{"compound": "hydroxylated monoclinic HfO2(-111), with 2.3 terminal OH and 2.3 bridging OH per nm²", "system": "Hf atom (in C7H11HfN; bonded to N and 5 C, and to 4 O of the surface) of the adsorbed product of the step O-H* + O-Hf(C5H5)(NMe2)2* → (O)2Hf(C5H5)(NMe2)* + HNMe2 (earlier: HfCp(NMe2)3 binds at O-H and loses NMe2 as HNMe2), coverage 0.76 per nm²", "method": "PBEsol ΔSCF on r2SCAN+rVV10 geometries", "remark": "not checked against measurements; the product may have lower forms; less sure for a transition metal in a compound", "Hf 4f7/2 core-level shift relative to Hf bonded to 3 N and 5 C in gas-phase HfCp(NMe2)3 [eV]": 0.37}
{"compound": "dried amorphous SiO2 surface with strained, exposed Si and a free OH density of 1.4 nm⁻²", "system": "Hf atom (bonded to O and 11 C, and to O of the surface) of intact adsorbed Hf(MeCp)2Me(OMe), adsorbate coverage of 0.69 per nm²", "method": "r2SCAN ΔSCF on r2SCAN+rVV10 geometries", "remark": "not checked against measurements; one small patch, and a learned potential made the glass; the surface is metastable, as it has a lower form; less sure for a transition metal in a compound", "core-level Hf 4f7/2 binding-energy shift (relative to Hf bonded to O and 11 C in gaseous Hf(MeCp)2Me(OMe)) [eV]": 0.48, "initial-state part of the Hf 4f7/2 shift (relative to Hf bonded to O and 11 C in gaseous Hf(MeCp)2Me(OMe)) [eV]": 1.27, "final-state (screening) part of the Hf 4f7/2 shift (relative to Hf bonded to O and 11 C in gaseous Hf(MeCp)2Me(OMe)) [eV]": -0.79}
{"compound": "hydroxylated α-Al2O3(0001) termination with 15.3 μ-OH/nm²", "system": "Hf atom (bonded to 4 F, and to 3 O of the surface) of intact adsorbed HfF4, adsorbate coverage of 0.73 per nm²", "method": "PBEsol ΔSCF on r2SCAN+rVV10 geometries", "remark": "not checked against measurements; less sure for a transition metal in a compound", "Hf 4f7/2 binding energy shift relative to Hf bonded to 4 F in gas-phase HfF4 [eV]": -4.40}